Computed values

Formula, Space group, System, Method, Remark, Result
In6AlSb3As4, R3m, -, mBEEF, -, average volume per atom 24.3 Å3/atom
MnBGe, P2₁/m, -, r2SCAN+rVV10, doubtful: it includes the strain energy of another functional's geometry, formation energy from the elements 0.01 eV atom⁻¹
Nb₁₀Si₇, P3̄1m, -, hybrid DFT (HSE06), -, formation energy from the elements -0.75 eV atom⁻¹
YCuSnS₃, P2₁/m, (001)-plane biaxial strain: +3%, HLE17, -, theoretical E_g (direct) 2.147 eV
Ti₄CoAg₃, P4/mmm, -, hybrid DFT (HSE06), -, magnetization M 0.57 μB per atom
PdPbS₄, P2/m, keeping the PdSnS₄ lattice, HSE06+D3(BJ), -, theoretical band gap 0.00 eV
W₂SnS₆, P3m1, (0001)-plane biaxial strain: -1%, rev-vdW-DF2, -, electronic density of states near the Fermi level (within about 0.2 eV) 0.120 states/eV per atom; strain energy E_s 3.257 meV per atom; avg. in-plane stress (+ = tension) -2.416 GPa
Sr₈CuN₄, R3̄m, -, PET-OMAD-S (machine-learned potential), -, softest optical mode frequency at q = 0 (negative if unstable) 61.25 cm-1